Calculated properties

F2 O6 S2 Zn1 (#148); r2SCAN; magnetic moment: 0.00 μB/atom
Bi2 Ga5 Hf1 Zr2 (#139); r2SCAN; magnetic moment: 0.00 μB/atom
Cu1 F4 Mg1 (#65); r2SCAN; magnetic moment: 0.00 μB/atom
Rh5AuZn4 (P4/mmm); r2SCAN; magnetic moment: 0.00 μB/atom
Cu3 Fe1 Se4 (#215); r2SCAN; magnetic moment: 0.38 μB/atom
P2 Ta1 (#12); r2SCAN; magnetic moment: 0.00 μB/atom
Al3 Ta2 Ti3 (#193); r2SCAN; magnetic moment: 0.00 μB/atom
Cu1 Ni4 Y1 (#191); r2SCAN (remark: the magnetic order is undecided); magnetic moment: 0.20 μB/atom